First-principles data

Neutral interstitial rhodium in Al2Rh in P4/mmm (calculated in a cell of 24 atoms) was studied in PW91, where its electronic DOS in a window of about ±0.4 eV centered on the Fermi energy equals 0.342 states/eV per atom.

Within GFN1-xTB (tight binding), Cu4ICl3 in P-43m is found to have a bulk elastic modulus of 57 GPa.